First-principles data

crystal; space group; case; method; remark; result
AsSbSTe₂; R3m; at 2 GPa; PBE+D3(BJ); -; volume change -4.101 %
CuIn₄; C2/m; -; RPBE; -; near-Fermi-level density of states (DOS, window half-width ≈ 0.2 eV) 0.440 states/eV per atom
WCrN; P4/nmm; -; PET-OMat-S (machine-learned potential); -; elastic stiffness constant C44 103.5 GPa
InAl₃; Cmmm; -; PET-OMat-S (machine-learned potential); doubtful: it relaxed to a cell whose proportions differ from the given one's by over 8%; bulk modulus B_0 59 GPa